Simulation summary

compound	symmetry	system	functional	remark	result
thermal ALD of Ru on Ru(0001) from Ru(tmm)(CO)3, then HCOOH	-	doses: 10 Pa for 2 s then 100 Pa for 10 s, with 5 s purges, tmm: trimethylenemethane	a mean-field microkinetic model on rev-vdW-DF2 (worse than guessing on published processes)	this model missed its lab check; the model has no sink for the precursor's carbon, so any that stays limits growth; self-limited growth; the precursor alone deposits more if its residues can form a compound	net Ru gain per ALD cycle at a substrate temperature of 400 °C 4.4 atoms/nm²
gas-phase reaction Ga(tBu)Cl2 → GaHCl2 + Me2C=CH2	-	-	transition-state theory on r2SCAN-D4//PBE0-D3(BJ)	not checked against measurements	decadic logarithm of k∞ in s⁻¹ at a temperature of 200 °C -8.2; decadic logarithm of k∞ in s⁻¹ at a temperature of 300 °C -4.5; decadic logarithm of k∞ in s⁻¹ at a temperature of 400 °C -1.9
initially bare Si(100), with buckled dimers (p(2×2)), after adsorbing 3.4 HF per nm²	-	reaction HF(g) → HF(surface, split or whole), 1.18 nm² cell	r2SCAN+rVV10	this method missed its lab check on metals	coverage-averaged reaction energy, 0 → this coverage -3.17 eV; coverage-averaged reaction energy, 1.7 nm⁻² → this coverage -3.20 eV
3C-SiC (F-43m) with In on 3.7% of the C sites (1.8×10²¹ cm⁻³)	-	periodic array of neutral dopants, at the undoped r2SCAN lattice, no spin-orbit coupling	TASK on r2SCAN geometries	not checked against measurements	computed mean energy of the majority-spin In p level in the gap (above the valence band edge) 1.76 eV; computed bottom of the majority-spin In p level in the gap (above the valence band edge) 0.84 eV; computed top of the majority-spin In p level in the gap (above the valence band edge) 2.41 eV; occupation of the in-gap majority-spin In p state 94 %; share on In of the majority-spin In p level in the gap 32 %
the reaction CH3NH2* → CH3NH* + H* on Si-terminated tetragonal WSi2(112)	-	-	harmonic transition-state theory on RPBE//rev-vdW-DF2	-	log10 k$_{f}$(200 °C) in s⁻¹ 4.3; log10 k$_{f}$(300 °C) in s⁻¹ 5.8; log10 k$_{f}$(400 °C) in s⁻¹ 6.8; 300 °C reverse rate constant per site at unit coverages, log10(k/s⁻¹) -1.3; log10 of the reactive sticking probability at 300 °C -5.1
adsorbed AsH$_{3}$ on amorphous InGaZnO$_{4}$ at an OH coverage of 6.9 groups per nm²	-	coverage 0.86 per nm², intact	r2SCAN+rVV10	one small patch, and a learned potential made the glass; the surface is metastable, as it has a lower form	total Bader charge summed over the adsorbate atoms, net of nuclear charge 0.06 e; adsorbate-induced shift of the vacuum level -0.16 eV
As + As system (two neutral atoms in free space)	-	lowest electronic state found, relative to the separate atoms	scalar-relativistic LDA	not checked against measurements	interatomic potential at 2 Å -5.192 eV
alpha-quartz SiO$_{2}$	No. 154	Si-site Au ($\mathrm{Au_{Si}}$), charge 0, spin 1/2, about C1 symmetry, nucleus: Au with 4 O at 1.88 to 1.92 Å, part of the defect, 1.88 Å from the atom with the most spin	PBEsol on HSE06 geometries	-	N↑ − N↓ in the atom's Voronoi cell 0.262 electrons
ZnO:Ti with compensating cation vacancies, layered hexagonal with the layers fixed flat, cation-site fractions 2.08% Ti and 2.08% vacant	-	stress-free, one quasi-random Zn46TiO48 cell	r2SCAN+rVV10	-	average Bader charge per Zn atom 1.31 e; average Bader charge per Ti atom 2.26 e; average Bader charge per O atom -1.30 e
TiN(111), with a full layer of O in the places of the next N, and H on one O in three	-	reaction C5H13O3Si* + H* → C5H14O3Si at a full inhibitor layer of trimethoxy(propyl)silane (bound by Si(nPr)(OMe)3 + H* → SiC5H13O2* + CH4O; 1.8 per nm²), 1.62 nm² cell	transition-state theory on r2SCAN+rVV10	this method missed its lab check on layers' densities and losses; with estimated vibrations	common logarithm of the preexponential factor (in s⁻¹) of the forward rate constant at 250 °C 13.3; log10 of the forward rate constant in s⁻¹ at 250 °C -3.4
gas-phase dissociative ionization e⁻ + YMe2(OH) → YMe2 + OH⁺ + 2 e⁻	-	-	CCSD(T)//ωB97X-D3(BJ)	not checked against measurements	thermodynamic threshold energy at 0 K 18.45 eV
zinc-blende GaAs	No. 216	vacancy on the Ga sublattice neighboring As-site O ($\mathrm{V_{Ga}}$–$\mathrm{O_{As}}$), charge 0, spin 1, about Cs symmetry, nucleus: Ga with 4 As at 2.44 to 2.47 Å, 2.44 Å from the atom with the most spin, mean of 2 alike	HSE	the isotropic part lacks core polarization	smallest-magnitude principal value of the ⁶⁹Ga hyperfine tensor -19.8 MHz; ⁶⁹Ga principal hyperfine coupling constant (second largest in magnitude) -23.7 MHz; gallium-69 hyperfine parameter along the principal axis of strongest coupling -25.1 MHz
thermal ALD of Ir on Ir(111) from IrH(PF3)4, then CH3CH2OH	-	doses: 10 Pa for 2 s then 100 Pa for 10 s, with 5 s purges	a mean-field microkinetic model on r2SCAN+rVV10//rev-vdW-DF2 (worse than guessing on published processes)	this model missed its lab check; unlimited, CVD-like growth from an endless supply of gas, with solid C favoured	net Ir gain per ALD cycle at a substrate temperature of 200 °C 0.27 atoms/nm²; net Ir gain per ALD cycle at a substrate temperature of 300 °C 0.40 atoms/nm²
Mo(110) (clean surface)	-	full inhibitor layer of butanal (bound by butanal → C4H7O* + ½ H2), 1.54 nm² cell, 5.9 molecules per nm²	r2SCAN+rVV10	this method missed its lab check on layers' densities and losses	mean reaction energy, ΔE$_{rxn}$, per molecule -1.63 eV; reaction energy for refilling the vacancy left by the most weakly bound molecule -0.60 eV
a free-standing (112) film of 8 cation layers cut from tetragonal (P42/nmc) Hf0.5Zr0.5O2	-	indexed on a 3.6 × 3.6 × 5.2 Å cell, Hf and Zr in alternate planes, at +1.5% biaxial strain, bare	PBEsol on r2SCAN+rVV10 geometries	not checked against measurements	bulk energy difference ΔE (equally strained parent crystal minus unstrained monoclinic P21/c) 121.1 meV per cation
ZrO$_{2}$:Al (Pca2₁, 6.25% cation-site substitution, 1.56% of O sites vacant for charge balance)	-	(111) film at -1% biaxial strain, one quasi-random Zr30Al2O63 cell, lowest unconstrained path found for polarization reversal in 32 formula units	HSE06 on r2SCAN+rVV10 geometries	the polar phase is strongly distorted	computed energy band gap (at the transition state) 5.0 eV